Computed values

| Crystal | Theory | Remark | Adsorption energy relative to the free atom (negative = bound) [eV] |
|---|---|---|---|
| lone Ag adatom on a single pseudomorphic Ag layer supported on Ru(0001) | RPBE | the same calculation in r2SCAN+rVV10 missed its lab check on metal adatoms; the added element's arrangement is assumed | -1.588 |
| isolated In adatom on Mo(110) | GGA-PBEsol | the same calculation in r2SCAN+rVV10 missed its lab check on metal adatoms | -3.331 |